DFT results

Task: estimate the r2SCAN+rVV10 result for the reaction WF4* → WF3* + F* (further dissociation; following WF6 → WF5* + F* and then WF5* → WF4* + F*; the grafted W is bonded to three Ru of the surface) on adsorbate-free Ru(0001) (periodic surface cell, 1.01 nm²) (remark: not checked against measurements).
Answer: reaction energy 0.89 eV and reaction energy (to the product, at the best site found) 0.67 eV